DFT results

- FeNi14Ir (space group Amm2), 193Ir Mössbauer spectrum: DFT (r2SCAN) quadrupole splitting (Ir) 0.65 mm/s, field gradient Vzz (Ir) 3.83 ×10²¹ V/m², field gradient's asymmetry (Ir) 0.82
- CoIr$_{3}$ (space group Pmmn): r2SCAN + SOC magnetic anisotropy constant 5.86 MJ/m³, magnetic anisotropy energy 2.0 meV per magnetic atom, magnetic anisotropy field 23 T, magnetic hardness parameter 4.32, bound on the energy product 79 kJ/m³
- Li2CoCrO4 (space group P2/m): r2SCAN + SOC orbital moments (spins along [0.08 0 1], Cr) -0.022 μB, orbital moments (spins along [401], Cr) -0.020 μB
- AuGe$_{3}$Pt (space group C2/m), 197Au Mössbauer resonance: DFT (r2SCAN) quadrupole splitting (Au) -2.00 mm/s, field gradient Vzz (Au) -17.4 ×10²¹ V/m², field gradient's asymmetry (Au) 0.72
- beta-La2WO6 (space group P212121), Nb on W's site, site 4a at 0.05 0.73 0.82, in the growth that favours it most: r2SCAN with HSE06 band edges formation energy with Fermi level in mid gap 0.21 eV
- IrTi$_{2}$ (space group I4/mmm): DFT (r2SCAN) electrons outside the atoms per formula unit 0.19
- AlGaO$_{3}$ (space group Pna2$_{1}$), Ga-site Mg (MgGa), site 4a at 0.18 0.84 0.19, in the growth that favours it most: r2SCAN with HSE06 band edges (remark: further charges may be stable) formation energy with Fermi level at valence band top (charge 0) 1.34 eV
- Fe$_{3}$MnPd$_{12}$ (space group P4/mmm): r2SCAN + SOC orbital moments (spins along c, Mn) 0.013 μB, orbital moments (spins along a, Mn) 0.013 μB